When BiHf₂Ti₉O₂₄ in P2, monoclinic is calculated with hybrid DFT (HSE06), the atomic volume is 10.8 Å³/atom.
When Ca₃Cd₂O₄(OH)F in R3̄m, rhombohedral is calculated with HSE06+D3, the atomic volume is 12.5 Å³/atom.
We ran HSE06+D3 on Cs₈TaNbAs₂S₆ in P1, triclinic and found that its atomic volume is 34.8 Å³/atom.
We ran DFT (r2SCAN) on LiSr5GdMg5O12 in P21/m and found that its atomic volume is 13.0 Å³/atom.